{"formula": "Rb2Cd(CO3)2", "sg": "R-3m, no. 166", "xc": "DFT-r2SCAN", "E_form [eV/atom]": -1.7}
{"formula": "ZrNiAg", "sg": "P4/nmm", "xc": "DFT-r2SCAN", "main component Vzz of the EFG tensor at Zr [×10²¹ V/m²]": 3.66, "EFG asymmetry parameter η at the Zr site": 0.00, "magnitude of the Zr quadrupole coupling constant [MHz]": 15.6, "highest zero-field quadrupole resonance frequency of the Zr nuclei [MHz]": 4.67, "main component Vzz of the EFG tensor at Ni [×10²¹ V/m²]": -1.08, "EFG asymmetry parameter η at the Ni site": 0.00}
{"formula": "LiBaTe2", "sg": "P4/nmm, no. 129", "xc": "r²SCAN+rVV10", "N_5d(EF) of Ba in states/(eV·Ba atom)": 0.066, "N_5s(EF) of Te in states/(eV·Te atom)": 0.007, "N_5p(EF) of Te in states/(eV·Te atom)": 0.19}
{"formula": "CuAl2S4", "sg": "Fd-3m, no. 227", "xc": "DFT-HSE06", "computed band gap Eg [eV]": 0.0}
{"formula": "Cs2MnTaS4", "sg": "Fddd, no. 70", "xc": "r²SCAN+rVV10", "computed band gap Eg [eV]": 0.1}
{"formula": "MnCo3Ga4", "sg": "P4/mmm, no. 123", "xc": "DFT-r2SCAN", "interband contribution to ε2 at 3 eV": 11, "interband contribution to ε2 at 5 eV": 10}
{"formula": "KAtCl4", "sg": "I4/mcm, no. 140", "xc": "DFT-HSE06", "computed min. direct gap [eV]": 3.31, "computed band gap including spin-orbit coupling [eV]": 3.40, "computed minimum direct band gap with spin-orbit coupling [eV]": 3.42}
{"formula": "RbCaPSe4", "sg": "P21/m, no. 11", "xc": "r²SCAN + SOC", "SOC-induced valence-band spin splitting [meV]": 0.00, "VB spin-splitting coefficient α [eV Å]": 0.00, "energy separation of the spin-split conduction bands [meV]": 0.00, "conduction-band spin-splitting constant α [eV Å]": 0.00}